DFT results

PET-MAD-S 1.6 (machine-learned potential) gives AuPd2V (space group R-3m) an elastic stiffness constant C44 of 39.27 GPa, a ν (Hill average) of 0.379, a longitudinal acoustic velocity (polycrystalline average) of 4.072 km s⁻¹, a polycrystalline shear wave velocity of 1.799 km s⁻¹ and a Debye temperature derived from elastic moduli of 242.9 K. PET-OMat-S (machine-learned potential) predicts that MnMoP2 (space group P63/mmc) has an elastic stiffness constant C44 of 170.5 GPa, a ν (Hill average) of 0.235, a longitudinal acoustic velocity (polycrystalline average) of 6.908 km s⁻¹, a polycrystalline shear wave velocity of 4.066 km s⁻¹ and a Debye temperature derived from elastic moduli of 562.8 K.